Computed values

r²SCAN+rVV10 shifted to the HSE06 gap predicts that monoclinic K2Ag2ThS4 (potassium silver thorium sulfide) in C2/m has a theoretical absorption edge offset above Eg of 0.50 eV, a direct-transition absorption onset at α = 10 × 10⁴ cm⁻¹ of 3.52 eV, an absorption coefficient at 589 nm from direct transitions of 0.00 per μm and a maximum theoretical PV efficiency for a 0.5-micrometer-thick absorber (direct absorption only) of 6.5 %.

r2SCAN gives Ba8Ta7O24 in P3m1 a formation energy of -3.22 eV atom⁻¹.

r2SCAN gives Ta3AsTe3 in P63/m a free-carrier plasma energy without interband screening of 1.77 eV, a lowest unscreened intraband plasma energy over electric-field directions of 1.47 eV, an energy of the lowest-lying plasmon of 19.43 eV, an absorptance averaged over the solar spectrum in the opaque limit of 56 %, a visible light transmission (VLT) through a 10 nm film of 39 % and a spectral extent of optical hyperbolicity of 0.00 eV.

r²SCAN + SOC predicts that trigonal MnTi4S8 (manganese titanium sulfide) in P-3m1 has a magnetic anisotropy energy density of -0.22 MJ/m³, a MCA energy of -0.33 meV per magnetic atom and a spin magnetization of 0.15 T.

r2SCAN predicts that orthorhombic La6Mg5Bi intermetallic in Cmmm has a free-carrier plasma energy without interband screening of 2.02 eV, a lowest unscreened intraband plasma energy over electric-field directions of 1.89 eV, an energy of the lowest-lying plasmon of 10.76 eV, a localized surface plasmon resonance quality factor −ε1/ε2 at 633 nm of 0.33, an absorptance averaged over the solar spectrum in the opaque limit of 41 % and a visible light transmission (VLT) through a 10 nm film of 28 %.

r2SCAN gives tetragonal Ti4TaIn3 intermetallic in I4/mmm a volume-normalized absorption cross section of a small nanosphere in water (400–700 nm) of 14 μm²/μm³ and a volume-normalized absorption cross section of a small nanosphere in water (700–1350 nm) of 3.7 μm²/μm³.

HSE06 gives monoclinic C4H2KN3O in P21/c a theoretical minimum direct energy gap of 5.13 eV and a theoretical band gap with SOC of 5.08 eV.

r2SCAN predicts that Ni5RuPt6 in Immm has a N_3d(EF) of Ni in states/(eV·Ni atom) of 1.14, a N_4d(EF) of Ru in states/(eV·Ru atom) of 1.10 and a N_5d(EF) of Pt in states/(eV·Pt atom) of 0.59.